Sr₃Ca₂Bi₂O₂ (strontium calcium bismuth oxide) (P4̄m2); DFT (r2SCAN) (remark: doubtful: the cell and its end members may not have kept one structure); E_mix (ref. Sr₅Bi₂O₂ and Ca₅Bi₂O₂, both P4/mmm) 33.80 meV/atom